- free pair of neutral xenon and tungsten atoms, energies in the center-of-mass system, collision at zero impact parameter, lowest state found: scalar-relativistic MP2 (remark: not checked against measurements; lacks spin-orbit coupling, which matters here; less sure, as one determinant describes the pair poorly) distance of closest approach (at 3 eV) 2.198 Å
- free pair of neutral sulfur and silver atoms, energies in the center-of-mass system, collision at zero impact parameter, lowest state found: scalar-relativistic r²SCAN (remark: not checked against measurements) distance of closest approach (at 1 eV) 1.739 Å, distance of closest approach (at 3 eV) 1.656 Å, distance of closest approach (at 10 eV) 1.487 Å, distance of closest approach (at 30 eV) 1.270 Å, distance of closest approach (at 100 eV) 1.012 Å, distance of closest approach (at 300 eV) 0.793 Å
- an isolated pair of neutral Li and Se atoms, lowest electronic state found, head-on collision, by centre-of-mass energy: scalar-relativistic ωB97M-V (remark: not checked against measurements) distance of closest approach (at 1000 eV) 0.2794 Å, distance of closest approach (at 3000 eV) 0.1656 Å
- free pair of neutral tungsten and rhenium atoms, energies in the center-of-mass system, collision at zero impact parameter, lowest state found: scalar-relativistic ωB97M-V (remark: not checked against measurements; lacks spin-orbit coupling, which matters here) distance of closest approach (at 1 eV) 1.744 Å, distance of closest approach (at 3 eV) 1.683 Å, distance of closest approach (at 10 eV) 1.560 Å, distance of closest approach (at 30 eV) 1.403 Å, distance of closest approach (at 100 eV) 1.190 Å
- free pair of neutral tin and tantalum atoms, energies in the center-of-mass system, collision at zero impact parameter, lowest state found: scalar-relativistic LDA (remark: not checked against measurements; lacks spin-orbit coupling, which matters here) distance of closest approach (at 1 eV) 1.965 Å, distance of closest approach (at 3 eV) 1.893 Å, distance of closest approach (at 10 eV) 1.732 Å, distance of closest approach (at 30 eV) 1.509 Å, distance of closest approach (at 100 eV) 1.232 Å
- free pair of neutral potassium and arsenic atoms, energies in the center-of-mass system, collision at zero impact parameter, lowest state found: scalar-relativistic Hartree-Fock (remark: not checked against measurements) distance of closest approach (at 1000 eV) 0.528 Å, distance of closest approach (at 3000 eV) 0.3561 Å
- an isolated pair of neutral Cu and W atoms, lowest electronic state found, head-on collision, by centre-of-mass energy: scalar-relativistic MP2 (remark: not checked against measurements; lacks spin-orbit coupling, which matters here; less sure, as one determinant describes the pair poorly) distance of closest approach (at 1 eV) 1.859 Å, distance of closest approach (at 3 eV) 1.739 Å, distance of closest approach (at 100 eV) 1.074 Å
- free pair of neutral aluminum and selenium atoms, energies in the center-of-mass system, collision at zero impact parameter, lowest state found: scalar-relativistic ωB97M-V (remark: not checked against measurements) distance of closest approach (at 1 eV) 1.660 Å, distance of closest approach (at 3 eV) 1.594 Å, distance of closest approach (at 10 eV) 1.445 Å, distance of closest approach (at 30 eV) 1.226 Å, distance of closest approach (at 100 eV) 0.931 Å, distance of closest approach (at 300 eV) 0.700 Å
- an isolated pair of neutral Br and Pd atoms, lowest electronic state found, head-on collision, by centre-of-mass energy: scalar-relativistic MP2 (remark: not checked against measurements) distance of closest approach (at 1 eV) 1.828 Å, distance of closest approach (at 3 eV) 1.738 Å, distance of closest approach (at 10 eV) 1.571 Å, distance of closest approach (at 30 eV) 1.368 Å, distance of closest approach (at 100 eV) 1.120 Å, distance of closest approach (at 300 eV) 0.895 Å
- free pair of neutral argon and tellurium atoms, energies in the center-of-mass system, collision at zero impact parameter, lowest state found: scalar-relativistic PBE0 (remark: not checked against measurements) distance of closest approach (at 1000 eV) 0.598 Å, distance of closest approach (at 3000 eV) 0.4029 Å
- free pair of neutral nitrogen and lead atoms, energies in the center-of-mass system, collision at zero impact parameter, lowest state found: scalar-relativistic PBE0 (remark: not checked against measurements; lacks spin-orbit coupling, which matters here) distance of closest approach (at 1 eV) 1.574 Å, distance of closest approach (at 3 eV) 1.504 Å, distance of closest approach (at 10 eV) 1.361 Å, distance of closest approach (at 30 eV) 1.173 Å, distance of closest approach (at 100 eV) 0.926 Å, distance of closest approach (at 300 eV) 0.701 Å
- free pair of neutral lithium and cadmium atoms, energies in the center-of-mass system, collision at zero impact parameter, lowest state found: scalar-relativistic ωB97M-V (remark: not checked against measurements) distance of closest approach (at 1000 eV) 0.328 Å, distance of closest approach (at 3000 eV) 0.1952 Å
- an isolated pair of neutral Sb and Hg atoms, lowest electronic state found, head-on collision, by centre-of-mass energy: scalar-relativistic CCSD(T) (remark: not checked against measurements) distance of closest approach (at 1 eV) 2.417 Å, distance of closest approach (at 3 eV) 2.114 Å, distance of closest approach (at 10 eV) 1.831 Å, distance of closest approach (at 30 eV) 1.570 Å, distance of closest approach (at 100 eV) 1.288 Å, distance of closest approach (at 300 eV) 1.035 Å
- free pair of neutral beryllium and nickel atoms, energies in the center-of-mass system, collision at zero impact parameter, lowest state found: scalar-relativistic Hartree-Fock (remark: not checked against measurements) distance of closest approach (at 3 eV) 1.597 Å, distance of closest approach (at 10 eV) 1.200 Å, distance of closest approach (at 30 eV) 0.898 Å, distance of closest approach (at 100 eV) 0.661 Å, distance of closest approach (at 300 eV) 0.4671 Å, distance of closest approach (at 1000 eV) 0.2917 Å
- free pair of neutral manganese and rhenium atoms, energies in the center-of-mass system, collision at zero impact parameter, lowest state found: scalar-relativistic PBE0 (remark: not checked against measurements) distance of closest approach (at 300 eV) 0.842 Å, distance of closest approach (at 1000 eV) 0.637 Å, distance of closest approach (at 3000 eV) 0.4607 Å
- free pair of neutral argon and potassium atoms, energies in the center-of-mass system, collision at zero impact parameter, lowest state found: scalar-relativistic CCSD(T) (remark: not checked against measurements) distance of closest approach (at 1 eV) 2.389 Å, distance of closest approach (at 3 eV) 2.079 Å, distance of closest approach (at 10 eV) 1.728 Å, distance of closest approach (at 30 eV) 1.379 Å, distance of closest approach (at 100 eV) 0.991 Å, distance of closest approach (at 300 eV) 0.725 Å